Simulation summary

Formula & Case & Theory & Stretched Ni-C bond length in the TS geometry (bond breaking) [angstrom] & Magnitude of the imaginary vibrational wavenumber at the saddle point, slab kept rigid [cm-1] & net Bader charge of the adsorbate at the transition state [e] & Zero-point energy contribution to the forward activation barrier [eV] \\
\hline
dissociation of adsorbed Ni(CO)$_{4}$ into adsorbed Ni(CO)$_{3}$ and CO on Si-terminated NiSi$_{2}$(111) with 5.2 preadsorbed H atoms per nm² & 1.15 nm² surface supercell & rev-vdW-DF2 & 2.24 & 89 & -1.04 & -0.05 \\